Simulation summary

We ran the study of adsorption in HSE06+D4 (starting from r²SCAN's structures) on the (100) face of Ga4O9Sc2 (space group C2/m) and found that its H2O adsorption energy (HSE06+D4) is -0.72 eV.

We ran the study of adsorption in HSE06+D4 (starting from r²SCAN's structures) on the (110) face of AsBO4 (space group C2221) and found that its H2O adsorption energy (HSE06+D4) is -0.84 eV, its NH3 adsorption energy (HSE06+D4) is -1.54 eV and its adsorption energy of H2O relative to that of NH3 at the HSE06-D4 level is 0.70 eV.